[r2SCAN+rVV10] Y₂AuTe (Cmcm): volume = 26.4 Å³/atom
[r²SCAN] Ti4CuO2 (Cmcm), neutral O vacancy: change of the net moment by a vacancy = 0.00 μB
[r²SCAN] Mo3N2 (R-3m), neutral N vacancy, N-rich: formation energy = 2.45 eV
[r2SCAN+rVV10] V₃MoO₄(PO₄)₄ (P2): density = 3.71 g/cm³, energy above competing phases = 2 meV/atom, cohesive energy = 5.71 eV/atom
[HSE06] CuHg₂InS₄ (Pmn2₁): computed band gap = 0.73 eV
[r2SCAN+rVV10] Cu3SnS4 (I-42m): volume = 18.9 Å³/atom
[r²SCAN] Nb₂WB₂ (P4/mbm): formation energy = -0.69 eV/atom
[HSE06] TiSiO₄ (F-43m): computed least direct gap = 6.10 eV
[r²SCAN] Ti₂TcAl (Fm-3m): magnetic moment = 0.00 μB/atom
[HSE06] SrCaAl₂Si₂N₆ (P1): magnetic moment = 0.00 μB/atom
[r²SCAN] NbCuAl (Amm2): root-mean-square Fermi velocity = 2.47 10⁵ m/s, plasma frequency along a = 2.89 eV, plasma frequency along b = 1.98 eV, plasma frequency along c = 1.86 eV
[r²SCAN] C54 TiGe2 (Fddd), (001) surface: surface energy = 1.64 J/m2
[the study of a defect (r2SCAN, against HSE06's band edges)] GaN, platinum at the gallium position: defect's formation energy in mid-gap, under the growth that favours it = 6.77 eV
[r2SCAN+rVV10] AgZnInTe₃ (C222₁), (110) slab: surface energy = 0.47 J/m2
[HSE06] Ag3Hf2F14 (P-1): computed band gap = 2.87 eV
[HSE06] Sr₂Ga₂O₅ (Pbam): computed band gap = 3.13 eV
[a fit to the RPA's screening (on r2SCAN's bands)] In₂TeSe₂ (I4₁md): inverse range of the screening = 1.13 Å⁻¹
[r2SCAN+rVV10] MgHg2Cd2Te5 (I-4m2), interstitial Na: volume that one added Na atom takes up = 24.2 Å³, change of the cell's net moment with one Na atom added = 0.00 μB
[r2SCAN, against HSE06's band edges] X2-Y₂SiO₅ (C2/c), interstitial aluminum: defect's donor level, below the conduction-band bottom = 1.36 eV, defect's acceptor level, above the valence-band top = 5.15 eV, defect's deepest level, from the nearer band edge = 2.07 eV
[r²SCAN] La2MgCo2 (P4/mbm), (210) surface: surface energy = 0.94 J/m2
[r²SCAN] Al₁₇O₂₁N₃ (P1), neutral aluminum vacancy, Al-rich: formation energy = 8.55 eV
[r²SCAN] YbAl₂Ge₂ (P-3m1): shear modulus = 44 GPa, Young's modulus = 109 GPa
[r2SCAN+rVV10] MnSeO₃ (Pnma): density = 4.99 g/cm³, energy above competing phases = 110 meV/atom, cohesive energy = 4.33 eV/atom
[HSE06] Sr₂BiVO₆ (Cmc2₁): volume = 16.7 Å³/atom
[r2SCAN+rVV10] ordered Cd₀.₈Zn₀.₂O (R3m): magnetic moment = 0.00 μB/atom
[HSE06] AgMg₂GaS₄ (I-42m): computed band gap = 3.32 eV
[r²SCAN] MgCdSn₂P₄ (I-4): formation energy = -0.30 eV/atom
[r2SCAN+rVV10] AgGa5Te8 (P-42m): density = 5.69 g/cm³, energy above competing phases = 6 meV/atom, cohesive energy = 3.07 eV/atom
[r²SCAN] Sc₁₆HfCo₂₄Ir₇ (C2/m), (20-1) slab: surface energy = 1.90 J/m2
[r2SCAN+rVV10] Sc₅O₂ (C2/m): magnetic moment = 0.00 μB/atom
[r2SCAN+rVV10] ZrVW (Imma) (remark: 73% if the elements aren't told apart): share of the equilibrium shape on its main form of face = 28 %
[r2SCANh] Zn4Ti5SnO16 (Cm): computed least direct gap = 3.77 eV, computed band gap with spin-orbit coupling = 3.72 eV, density = 5.07 g/cm³, energy above competing phases = 69 meV/atom